According to LDA, Sc$_2$MgB$_6$ (space group P6/mmm) has an electronic density of states near the Fermi level (within about 0.2 eV) of 0.237 states/eV per atom.